Computed values

Formula & Space group & Functional & Remark & Directionally averaged hole effective mass (harmonic mean) [m_0] \\
\hline
TlRb₂CO₃F & #11 & r²SCAN & doubtful & 5.298 \\
CuSrO₆I & #149 & HISS & doubtful & 6.071 \\